Simulation summary

Task: estimate the mBJ result for BaNCTeCl in P21/m (-1.2% biaxial strain in the (100) plane) (remark: doubtful).
Answer: hole conductivity effective mass (directional harmonic mean) 1.889 m0

Task: estimate the DFT (PBEsol) result for a 2D sheet of ordered GaSe0.5S0.5.
Answer: calculated band gap 2.27 eV